Calculated properties

KTe3 [No. 12]
functional: DFT-PBEsol
cell volume per atom: 39 A^3/atom

BaLuP2O8 [P-3m1], +2% biaxial strain in the (0001) plane
functional: r2SCAN+D4
density of states N(E) averaged over approximately EF ± 0.4 eV: 0.801 states/eV per atom
ΔE vs. the undeformed cell: 6.070 meV per atom
mean in-plane stress (negative in compression): 3.059 GPa